Formula	Space group	Theory	Result
ordered Li2Zr0.5Ti0.5O3	C2/m	G0W0 with the Bethe-Salpeter equation (from r2SCAN)	energy of the lowest direct exciton by G0W0 and the Bethe-Salpeter equation 4.23 eV; computed binding energy of the exciton that the optical gap counts 0.81 eV
Rb2KInH6	Fm-3m	G0W0 with the Bethe-Salpeter equation (from r2SCAN)	energy of the lowest direct exciton by G0W0 and the Bethe-Salpeter equation 3.80 eV; computed binding energy of the exciton that the optical gap counts 0.66 eV
CsNaSe	P4/nmm	G0W0 with the Bethe-Salpeter equation (from r2SCAN)	energy of the lowest direct exciton by G0W0 and the Bethe-Salpeter equation 3.85 eV; computed binding energy of the exciton that the optical gap counts 0.30 eV
strontium thiogallate (SrGa2S4)	Cccm	G0W0 with the Bethe-Salpeter equation (from r2SCAN)	energy of the lowest direct exciton by G0W0 and the Bethe-Salpeter equation 4.35 eV; computed binding energy of the exciton that the optical gap counts 0.30 eV
BaMgAsH	P31m	G0W0 with the Wannier-Mott model (from r2SCAN)	energy of the lowest direct exciton by G0W0 and the Bethe-Salpeter equation 2.85 eV
RbLu2ScO5	R3m	G0W0 with the Bethe-Salpeter equation (from r2SCAN)	energy of the lowest direct exciton by G0W0 and the Bethe-Salpeter equation 5.27 eV